## PtInSi [#129]
r2SCAN results
calculated band gap: 0.00 eV